{"formula": "non-crystalline CoZrB (atomic ratio Co:Zr:B = 55:12:33)", "xc": "r2SCAN", "remark": "a learned potential made the glass", "density [g/cm³]": 7.631, "mean coordination": 11.6, "mean bond length [Å]": 2.430, "formation energy [eV/atom]": -0.188}